Computed values

180° domain wall on the (100) plane of Pca2_1 HfO$_2$, with the tetragonal pattern reversed and the polar layers shifted by half a cell; r²SCAN (remark: not checked against measurements); domain wall energy per unit area 876.6 mJ/m²; barrier for the whole wall to move one step, with oxygen staying in its cation tetrahedron 349.8 mJ/m²; difference in polarization between the two sides of the wall, O staying in its cation tetrahedron 104.2 μC cm⁻²
180° domain wall on the (010) plane of Pca2_1 ZrO$_2$, with the tetragonal pattern reversed and the polar layers shifted by half a cell, at -1% biaxial strain across the polar axis; PBEsol (remark: not checked against measurements; the cell's two walls differ); domain wall energy per unit area 190.9 mJ/m²; barrier for the whole wall to move one step, with oxygen staying in its cation tetrahedron 325.3 mJ/m²